{"formula": "a free-standing (101) film of 5 cation layers cut from tetragonal (P42/nmc) HfO2", "case": "indexed on a 3.6 × 3.6 × 5.2 Å cell, with 1 H2O taken up on each face per 45 Å² cell", "xc": "r2SCAN+rVV10", "remark": "not checked against measurements", "vertical distance from cation layer 1 to cation layer 2, counted from the surface and averaged over the upper and lower faces [angstrom]": 2.917, "vertical distance from cation layer 2 to cation layer 3, counted from the surface and averaged over the upper and lower faces [angstrom]": 2.931}
{"formula": "non-crystalline In-Ga oxide of metal composition In:Ga = 3:1", "case": "O atom (bonded to 3 In; 3.67 Å from the defect) at interstitial H (charge -1; as a hydroxyl; nearest metals In at 2.5 Å, In at 2.5 Å, In at 2.8 Å, In at 3.0 Å and In at 3.1 Å)", "xc": "DFT (r2SCAN)", "remark": "not checked against measurements; a learned potential made the glass; it may ionize in a larger cell; metals trap two of the electrons, and in HSE06 such forms are almost never as stable as charge +1; includes a lasting rearrangement of the glass; without the cell's charged background, about 0.2 eV higher per unit of positive charge; with the core hole its sign may differ", "initial-state O 1s binding energy relative to the average for oxygen in the defect-free film [eV]": -0.35, "change in the atom's initial-state O 1s binding energy on introducing the defect [eV]": -0.13}
{"formula": "aqueous cleavage of the Si-C bond of Si(OH)3-C≡CH (a cluster model of a low-k film, as made or after a plasma) by F⁻", "case": "plus 3 explicit H2O, etchant conc. 1 M, proceeding associatively", "xc": "ωB97M-V/C-PCM//B3LYP-D4", "remark": "this method missed its lab check", "ΔG(separated reactants → reactant complex) at 25 °C [kJ mol⁻¹]": 0.0, "G_rel of the 1st TS (forming Si–F bond, 25 °C, zero at separated reactants) [kJ mol⁻¹]": 25.8, "G(first intermediate, adduct) − G(separated reactants) at 25 °C [kJ mol⁻¹]": 9.6, "Gibbs energy of the second transition state relative to the separated reactants (Si-C breaks, 25 °C) [kJ/mol]": 45.0, "Gibbs free energy change at 25 °C from the separated reactants to the second intermediate, with the bond broken and a new group bonded to the central atom [kJ mol⁻¹]": 15.9, "ΔG(TS3, 2 H transfers) vs. separated reactants at 25 °C [kJ mol⁻¹]": 23.8}
{"formula": "SiH3(NMe2) adsorbed on bare amorphous InGaZnO4", "case": "coverage 0.86 per nm², intact", "xc": "HSE06-D3//r2SCAN+rVV10", "remark": "not checked against measurements; one small patch, and a learned potential made the glass; at best metastable, as a reacted form is lower in r2SCAN+rVV10", "energy of adsorption, negative when adsorption is favorable [eV]": -2.17}